First-principles data

crystal  symmetry  case  theory  remark  result  experiment
rhombohedral elemental bismuth  R-3m  -0.5% (0001) biaxial strain  PET-OMat-S (machine-learned potential)  without LO-TO splitting  ω_max(Γ) 94 cm⁻¹  unstrained Bi (A7, R-3m): highest zone-centre phonon 2.9 THz (A1g mode, pump-probe coherent phonon)
tetragonal Ca1 Cd1 F1 P1  P4/nmm  -  revPBE+SOC  -  calculated bandgap 1.26 eV  -
orthorhombic Ag3 Au1 Cu2 Sn2  Amm2  5 GPa  PBE+D3  -  near-Fermi-level density of states (DOS, window half-width ≈ 0.2 eV) 0.260 states/eV per atom  -
orthorhombic Al1 As2 Ga2 Sb1  Imm2  -  PBEsol  -  a 4.122 Å; cell length b 4.122 Å; unit-cell parameter c 17.43 Å; ρ 4.912 g/cm3; average nearest-neighbour interatomic distance 2.499 Å  -
orthorhombic In1 N4 Sc2 Y1  Pmm2  +2.4% (001) biaxial strain  GW (G₀W₀@PBE)  -  calculated bandgap 1.40 eV  -
hexagonal Mo1 S8 V2 W1  P-6m2  -1.5% (0001) biaxial strain  rev-vdW-DF2  -  average volume per atom 17.1 Å3/atom  -
trigonal C3 Ta2 Zr1  P-3m1  -  PBE  -  average volume per atom 11.7 Å3/atom  -
orthorhombic As1 Ga3 P1 Sb1  Imm2  -  PBE  -  average volume per atom 24.9 Å3/atom  -
tetragonal elemental magnesium  I4/mmm  -  WC  -  calculated bandgap 0.00 eV  Mg (phase not stated): band gap 0 eV (a metal, no gap)
monoclinic As2 Cl2 Sc1 V1  Pm  -  PBE  doubtful  hole effective mass (harmonic mean over directions) 1.476 m_e  -
4H-germanium  -  -  PBE  -  frequency of the lowest Γ-point optical mode (negative values denote imaginary frequencies) 49.58 cm⁻¹  -
HfZrN2  P4/mmm  -0.5% uniaxial strain along [110]  PBE  -  a 3.223 Å; unit-cell parameter c 4.568 Å; ρ 10.42 g/cm3; average nearest-neighbour interatomic distance 2.272 Å; shortest N–neighbor distance in the first coordination shell 2.272 Å; d_max from N to its first coordination shell 2.286 Å  -
tetragonal ordered W0.75Mo0.25O3  P4  (100)-plane biaxial strain: -3%, cell clamped out of plane  PBEsol  -  calculated bandgap 0.83 eV  -
tetragonal Br5 Ge2 K1  I4/mcm  -  PET-OMat-S (machine-learned potential)  -  average volume per atom 32.6 Å3/atom  -
WZ indium monoarsenide  -  -  LDA  doubtful  G_H 25.48 GPa; Hill-averaged Young's modulus 66.99 GPa; elastic modulus C11 96.01 GPa; elastic modulus C12 49.22 GPa; elastic modulus C13 33.45 GPa; elastic modulus C33 117.4 GPa  InAs (F-43m): shear modulus 28 GPa, Young's modulus 74 GPa
CsLiTa2O6  R3m  -  PBE  -  average volume per atom 13.7 Å3/atom  -